Calculated properties

r²SCAN+rVV10 with HSE06 band edges predicts that the cubic RbI (100)/cubic RbAu (100) heterojunction has a valence band lineup (film measured from the substrate) of -2.54 eV and a conduction band lineup (film measured from the substrate) of 1.89 eV.
r²SCAN+rVV10 with HSE06 band edges gives the rhombohedral KErS2 (0001)/cubic Mg2Sn (111) heterojunction (remark: 4f levels left out) a valence band lineup (film measured from the substrate) of -1.84 eV and a conduction band lineup (film measured from the substrate) of 1.32 eV.
r²SCAN+rVV10 with HSE06 band edges predicts that I222 Ag2BaSnS4(001) on C2/c BiVO4(11-1) has a valence band lineup (film measured from the substrate) of 1.90 eV and a conduction band lineup (film measured from the substrate) of 0.0842 eV.
r²SCAN+rVV10 with HSE06 band edges gives the hexagonal BN (0001)/hexagonal InGaO3 (0001) heterojunction a valence band lineup (film measured from the substrate) of 2.74 eV and a conduction band lineup (film measured from the substrate) of 4.96 eV.
r²SCAN+rVV10 with HSE06 band edges predicts that the rhombohedral SrZrN2 (10-14)/cubic LiAlSi (110) heterojunction has a valence band lineup (film measured from the substrate) of -0.767 eV and a conduction band lineup (film measured from the substrate) of -0.0829 eV.
r²SCAN+rVV10 with HSE06 band edges gives F-43m GaN(110) on Pnma CaZrO3(100) a valence band lineup (film measured from the substrate) of 1.67 eV and a conduction band lineup (film measured from the substrate) of -0.956 eV.
r²SCAN+rVV10 with HSE06 band edges gives the trigonal BeF2 (10-11)/cubic Si (110) heterojunction a valence band lineup (film measured from the substrate) of -6.80 eV and a conduction band lineup (film measured from the substrate) of 3.15 eV.
r²SCAN+rVV10 with HSE06 band edges predicts that P-4m2 Ga2AsP(100) [zincblende (110)] on P-4m2 AlGaAs2(100) [zincblende (110)] has a valence band lineup (film measured from the substrate) of 0.0750 eV and a conduction band lineup (film measured from the substrate) of 0.0848 eV.
r²SCAN+rVV10 with HSE06 band edges predicts that the cubic InP (111)B/rhombohedral Ga2O3 (0001) heterojunction has a valence band lineup (film measured from the substrate) of 2.01 eV and a conduction band lineup (film measured from the substrate) of -1.24 eV.
r²SCAN+rVV10 with HSE06 band edges predicts that F-43m AlAs(100) on I-42m Cu2CdSnS4(001) has a valence band lineup (film measured from the substrate) of 0.997 eV and a conduction band lineup (film measured from the substrate) of 1.91 eV.
r²SCAN+rVV10 with HSE06 band edges gives the cubic MgO (100)/tetragonal AgLaOS (001) heterojunction, coincidence cell 2 a valence band lineup (film measured from the substrate) of -2.46 eV and a conduction band lineup (film measured from the substrate) of 1.84 eV.
r²SCAN+rVV10 with HSE06 band edges gives the rhombohedral ZnGeO3 (0001)/tetragonal Sr4P2O (101) heterojunction a valence band lineup (film measured from the substrate) of -2.78 eV and a conduction band lineup (film measured from the substrate) of -0.225 eV.